Task: estimate the DFT-HSE06 result for Zr2Si2TeSe (P4mm) (+1% biaxial strain in the (110) plane).
Answer: density of states within about 0.2 eV of the Fermi level 0.107 states/eV per atom, energy relative to the unstrained cell 1.946 meV/atom and mean in-plane stress, positive in tension 1.530 GPa

Q: What does DFT-PBEsol give for Zr₂CSi (Pmn2₁)?
A: The density of states within about 0.2 eV of the Fermi level is 0.333 states/eV per atom.

Q: What does DFT-HSE06 give for RhCu2Zn4 (I4/mmm) (on the lattice of RhPt2Zn4)?
A: The density of states within about 0.2 eV of the Fermi level is 0.247 states/eV per atom.

Task: estimate the r2SCAN+rVV10 result for Co₃InN (Pm-3m).
Answer: density of states within about 0.2 eV of the Fermi level 0.326 states/eV per atom, spin polarisation near the Fermi level -48.69 % and largest spin moment on one atom 1.098 μB

Task: estimate the DFT-r2SCAN result for CaCu₂SiAs (I4mm).
Answer: density of states within about 0.2 eV of the Fermi level 0.202 states/eV per atom, Drude plasma energy (mean over directions) 4.655 eV, Drude plasma energy (in the basal plane) 4.901 eV, Drude plasma energy (along c) 4.118 eV, resistivity times mean free path, ρλ (mean over directions) 19.15 10⁻¹⁶ Ω m² and resistivity times mean free path, ρλ (in the basal plane) 18.05 10⁻¹⁶ Ω m²

Task: estimate the HISS+SOC result for LaZn₃Si (I4mm).
Answer: density of states within about 0.2 eV of the Fermi level 0.172 states/eV per atom

Q: What does DFT-PBEsol give for TaNi₂In (Fm-3m)?
A: The density of states within about 0.2 eV of the Fermi level is 0.570 states/eV per atom, the mean Fermi velocity is 3.606 10⁵ m/s, the shear modulus (Hill average) is 60.71 GPa, the Young's modulus (Hill average) is 165.1 GPa, the elastic constant C11 is 235.2 GPa and the elastic constant C12 is 176.5 GPa.

Task: estimate the DFT-r2SCAN result for AlIn3Se4 (Pm-3m).
Answer: density of states within about 0.2 eV of the Fermi level 0.430 states/eV per atom

Task: estimate the DFT-r2SCAN result for K₃O₄Cl (I4/mmm).
Answer: density of states within about 0.2 eV of the Fermi level 1.505 states/eV per atom

Task: estimate the MS-PBEl result for Zr₂VSi₂ (P4/mbm).
Answer: density of states within about 0.2 eV of the Fermi level 0.535 states/eV per atom

Task: estimate the BEEF-vdW result for MgTl₂Te₄ (R-3m).
Answer: density of states within about 0.2 eV of the Fermi level 0.242 states/eV per atom

Q: What does r2SCAN+SOC give for RbRaF₆ (Pm-3) ([001] axis strained by +2%, remaining dimensions unchanged)?
A: The density of states within about 0.2 eV of the Fermi level is 1.376 states/eV per atom, the energy relative to the unstrained cell is 0.921 meV/atom and the uniaxial stress, positive in tension is 0.754 GPa.

Q: What does r2SCAN+SOC give for Sc₂TiN₃ (I4/mmm)?
A: The density of states within about 0.2 eV of the Fermi level is 0.218 states/eV per atom.

Task: estimate the rVV10 result for Re₃S₅Se (P3m1).
Answer: density of states within about 0.2 eV of the Fermi level 1.089 states/eV per atom

Task: estimate the DFT-PBEsol result for NbMo₅Pt₂ (P-4m2).
Answer: density of states within about 0.2 eV of the Fermi level 1.111 states/eV per atom, shear modulus (Hill average) 98.94 GPa, Young's modulus (Hill average) 265.1 GPa, elastic constant C11 512.0 GPa, elastic constant C12 164.2 GPa and elastic constant C13 159.7 GPa

Task: estimate the DFT (LDA) result for Nb₃In (Cmmm).
Answer: density of states within about 0.2 eV of the Fermi level 0.957 states/eV per atom